Calculated properties

rev-vdW-DF2//r2SCAN+rVV10 gives the reaction Zr(NH3)2* + 4 F* → Zr vacancy + ZrF4(NH3)2(g) at a top Zr atom (originally bonded to 6 F; already out on the surface, 6.4 Å from its lattice site) on fluorinated monoclinic ZrO2(-111), with 18.0 F per nm² (in a rebuilt form of the surface, 1.33 nm² cell) (remark: not checked against measurements; the last uptake includes an O atom's return to its site; the surface has many rebuilt forms, and lower ones may exist; the surface is metastable, as it has a lower form) an etch product desorption energy of 2.97 eV.
r2SCAN predicts that a Zn atom (bonded to 4 O; 2.92 Å from the defect) at an O vacancy with one H 2.1 Å away (charge -1; as H on metal; the missing O was bonded to 1 Ga and 2 Zn; the metals nearest to the vacant site are Zn at 1.4 Å, Ga at 1.6 Å, Zn at 2.8 Å, Zn at 3.4 Å and Zn at 3.6 Å) in InGaZnO$_{4}$ (amorphous) (remark: such values missed their lab check; a learned potential made the glass; metals trap two of the electrons, and in HSE06 such forms are almost never as stable as charge +1; the sign means little, as η is near 1) has a nuclear quadrupole coupling constant C_Q of ⁶⁷Zn of 24.2 MHz and an EFG asymmetry parameter η of 0.93.
PBEsol on r2SCAN geometries gives an Rh atom inserted into amorphous La$_{2}$O$_{3}$ (total cell charge 0, mean over cells of the lowest-energy site) (remark: not checked against measurements; a learned potential made the glass; the glass settled further in some cells; an electronic state is unsure) an E$_{sol}$ (ref. bulk Rh) of 1.95 eV and a solution energy relative to a free Rh atom of -4.72 eV.
PBEsol on HSE06 geometries predicts that the Hf–vacancy complex (Hf$_{\mathrm{Al}}$–v$_{\mathrm{N}}$) in aluminum nitride (charge -1, spin 1/2, about C1 symmetry, nucleus: Al with 3 N at 1.93 to 1.96 Å, 2.84 Å from the atom with the most spin) (remark: the isotropic part lacks core polarization) has an a$_{iso}$(²⁷Al) of 182 MHz and a ²⁷Al anisotropic hyperfine constant b (A∥ = a + 2b) of 12.7 MHz.
PBE0-D3(BJ)//ωB97X-D3(BJ) predicts that the pre-reaction complex for the gas-phase abstraction reaction Ta(CH$_{3}$O)$_{5}$ + O → Ta(CH$_{3}$O)$_{4}$(HCHO) + OH (triplet spin state) (remark: not checked against measurements) has a ΔH(298 K) relative to separated reactants of -75.5 kJ/mol.
r2SCAN on HSE06 geometries gives a vacancy of Ge next to interstitial F in diamond-cubic Ge (Fd-3m) (at the measured lattice, charge -1, spin 1, about Cs symmetry, nucleus: Ge with 4 Ge at 2.45 Å, 2.45 Å from the atom with the most spin, mean of 2 alike) (remark: the ground state is unsure; probably depends on the cell's size; the isotropic part lacks core polarization) an a$_{iso}$(⁷³Ge) of -5.87 MHz and a ⁷³Ge dipolar hyperfine constant T (A∥ = a$_{iso}$ + 2T) of -1.09 MHz.
LAK on r2SCAN geometries predicts that a Zn atom (neighbours O at 1.84, 1.86 and 1.93 Å; nearest metal Zn at 2.73 Å; 2.46 Å from the defect) at an O vacancy (charge +2; the missing O was bonded to 1 In and 3 Zn; nearest metals Zn at 2.0 Å, Zn at 2.2 Å, Zn at 2.5 Å, In at 2.6 Å and In at 3.3 Å) in amorphous In-Zn oxide (In:Zn = 1:5) (remark: such values missed their lab check; a learned potential made the glass) has a nuclear quadrupole coupling constant C_Q of ⁶⁷Zn of 56.1 MHz and an EFG asymmetry parameter η of 0.45.
rev-vdW-DF2 on r2SCAN+rVV10 geometries predicts that the reaction Zr-O + H2S → Zr-SH + H-O of one molecule with one Zr-O bond in amorphous phase of ZrO$_{2}$ (attack on Zr bonded to 6 O, cleaving one 1.96 Å bond to O that bridges 2 Zr at 146°, site chosen for low product energy) (remark: barely checked against measurements; a learned potential made the glass; other bonds change too; probably about 0.2 eV too low, to judge by coupled cluster on molecules; the search is unsure in glasses with a metal) has a TS energy (relative to the isolated molecule and bare glass) of 1.41 eV and an energy barrier relative to the most stable pre-reaction complex at the bond of 0.52 eV.
rev-vdW-DF2//r2SCAN+rVV10 gives the etch step Cl(g) → Cl (on its neighbour Si), with the surface's Si-Si parted (the first reaction of Cl• near the Si-Si back bond of (*Si)2(*SiH)SiCl) on mono-H-terminated Si(100)-(2×1) (one H bonded to each dimer atom) (1.18 nm² surface cell) (remark: r2SCAN+rVV10 missed its lab check on barriers; a barrierless path may exist; another bond may react more easily; its electronic state is in doubt; semilocal DFT tends to lower or remove radicals' barriers; the etchant has already bound at the start; the path was followed in a higher electronic state; the saddle may be that of another motion; without the halogen atom's spin-orbit coupling) a TS energy relative to separated reactants of -1.69 eV.
HISS + transition-state theory with a kT/h prefactor predicts that an ordinary Si–O bond near the interface between the SiO$_{2}$ film and the polar surfaces of GaN (1.3 Å into the amorphous SiO2 from interface 1, the Ga face, (0001), of GaN against SiO2, total charge 0, reaction: Si-O + NH3 → Si-NH2 + H-O) (remark: one path at one site in one model; not checked against measurements) has a log10 k_−1 (k_−1 in s⁻¹, reverse step, ZPE-corrected) at 125 °C of -27.9 and a log10 k_−1 (k_−1 in s⁻¹, reverse step, ZPE-corrected) at 400 °C of -11.0.
r2SCAN predicts that cadmium selenide (F$\bar{4}$3m, No. 216) ([100] tensile deformation with full transverse and shear relaxation) has a d(Cd–Se) of the most stretched bond at tensile strain ε = 12.5% of 2.687 angstrom, a d(Cd–Se) of the most stretched bond at tensile strain ε = 15% of 2.698 angstrom, a d(Cd–Se) of the most stretched bond at tensile strain ε = 17.5% of 2.710 angstrom, a d(Cd–Se) of the most stretched bond at tensile strain ε = 20% of 2.724 angstrom, a d(Cd–Se) of the most stretched bond at tensile strain ε = 22.5% of 2.739 angstrom and a d(Cd–Se) of the most stretched bond at tensile strain ε = 25% of 2.756 angstrom.
HSE06 predicts that O vacancy with added H near the amorphous HfO$_{2}$/amorphous Al$_{2}$O$_{3}$ interface (0.1 Å from interface 1 on the amorphous Al$_{2}$O$_{3}$ side) (remark: one site in one model; the passivant doesn't stay bonded at the defect) has a H–O bond length, the shortest bond of the H atom, in charge state +2 of 0.987 angstrom, a partial charge of the hydrogen atom from intrinsic atomic orbitals, charge state +2 of 0.36 e and a largest atomic Hirshfeld spin population, on Hf, charge state +2 of 0.29 μB.